* Cs2PtH3F3 (No. 42): HSE06 computed energy gap 3.9 eV
* 2H-GaS, freestanding sheet, 2L: PBE+D3(BJ) computed lowest direct bandgap 2.180 eV; vs expt.: bulk GaS (P63/mmc): smallest direct gap 2.83 eV (single crystal, 298 K, peak position, possibly excitonic, reflection peak)